First-principles data

## MoZrN₂ [No. 164]
PBE results
volume: 11 Å³/atom

## CoV₂ErH₆ [No. 38]
LDA results
remark: not the ground state
density: 7.497 g/cm³
mean distance to the nearest neighbour: 1.702 Å
lattice constant a: 4.435 Å
lattice constant b: 3.270 Å
lattice constant c: 10.21 Å
mean distance from the Er site to its 7 nearest neighbours: 2.135 Å

## Ta6Cr3Mn3C2 [Imm2]
PBE results
volume: 13 Å³/atom

## NaNO2 [Imm2]
r²SCAN results
mean electron mass: 2.78 m_e

## ScInAs₄N₆ [No. 156]
PBEsol results
density: 5.222 g/cm³
mean distance to the nearest neighbour: 2.031 Å
lattice constant a: 3.718 Å
lattice constant c: 14.44 Å
mean distance from the As site to its 4 nearest neighbours: 2.119 Å

## ordered Ga₀.₇₅Al₀.₂₅Sb [No. 25], uniaxial [010] strain of -0.75%
PBEsol results
longest distance from Sb to its first shell of neighbours: 2.662 Å
mean transverse strain: 0.192 %

## Pd₂CaP₂ [No. 139], +1% (001) biaxial strain
PBEsol results
strain normal to the (001) plane: -0.922 %

## rock-salt niobium carbide [No. 225], keeping the NbN lattice
r2SCAN+rVV10 results
density of states within about 0.2 eV of the Fermi level: 0.332 states/eV per atom
mean Fermi velocity: 8.846 10⁵ m/s

## SnMo₂TiSe₈ [No. 12]
GFN1-xTB (tight binding) results
remark: doubtful: it relaxed to a cell whose proportions differ from the given one's by over 8%
volume: 21 Å³/atom

## GaAlN2 [P3m1]
PBE results
computed band gap: 2.4 eV

## TaWSi₄ [No. 67]
SCAN results
computed band gap: 0.0 eV

## Pd₃Co₃FeMn [No. 47]
optB88-vdW results
net moment: 1.4 μB/atom

## HfVO4 [I-4m2], -1% biaxial strain in the (001) plane
PET-OMat-S (machine-learned potential) results
volume: 13 Å³/atom

## Ru₃LaSi₂ [No. 191], -0.8% (0001) biaxial strain
PBEsol results
strain normal to the (0001) plane: 0.846 %

## NiSn3P4 [I-42m]
PBEsol results
computed band gap: 0.0 eV

## H₂TaVS₆ [No. 146]
LDA results
computed band gap: 0.0 eV

## GaInSc₂O₆ [No. 8]
mBJ results
remark: doubtful
mean electron mass: 1.80 m_e

## NbZrCN [No. 123]
rev-vdW-DF2 results
bulk modulus: 270 GPa

## VPtNi [Imm2], -1% uniaxial strain along [100]
PBE results
computed band gap: 0.0 eV

## calcium zirconate [No. 156], biaxially strained by +2% in the (0001) plane, cell otherwise fixed
LDA results
remark: without LO-TO splitting
top optical phonon: 622 cm-1

## Ge₂SiC₃ [No. 156]
MACE-MPA-0 (machine-learned potential) results
energy of formation: 0.3 eV/atom

## SnZnO₂ [No. 99]
rev-vdW-DF2 results
energy of formation: -1.3 eV/atom

## wurtzite aluminum antimonide
PBE results
hole mass (harmonic mean over directions): 0.195 m_e
expt.: AlSb (F-43m): hole mass = 0.4 m_e

## Zn3P2 [Pn-3m], on the lattice of Zn3As2
r²SCAN results
remark: doubtful
density of states within about 0.2 eV of the Fermi level: 0.089 states/eV per atom

## Ta5Ge3 [I4/mcm]
PET-OMat-S (machine-learned potential) results
volume: 17 Å³/atom

## AlNaSi [No. 129], +2.25% (001) biaxial strain
LDA results
density of states within about 0.2 eV of the Fermi level: 0.141 states/eV per atom
energy relative to the unstrained cell: 6.435 meV/atom
mean in-plane stress, positive in tension: 2.296 GPa

## ordered GaSe₀.₅S₀.₅, nanosheet, +2% equibiaxial in-plane strain
r²SCAN results
remark: doubtful
ionization energy: 6.1 eV

## scandium niobate [No. 115], under 10 GPa pressure
SevenNet-0 (machine-learned potential) results
volume: 10 Å³/atom

## delafossite YCuO2 [R-3m], at 1.5 GPa
MACE-MPA-0+D3(BJ) (machine-learned potential) results
volume: 15 Å³/atom

## Pd6Ge2Si [P-62m], P-62m order with 42% unlike pairs
PBEsol results
remark: doubtful: it includes the strain energy of another functional's geometry
energy of formation: -0.6 eV/atom

## CuMgO₂ [No. 11]
r²SCAN results
lattice constant a: 7.441 Å
lattice constant b: 2.862 Å
lattice constant c: 7.459 Å
density: 5.060 g/cm³
mean distance to the nearest neighbour: 1.989 Å
β of the conventional cell: 97.89 °

## Nb3VC2 [P3m1], +4.5% shear strain between [1-100] and [11-20]
PBE results
remark: without LO-TO splitting
top optical phonon: 666 cm-1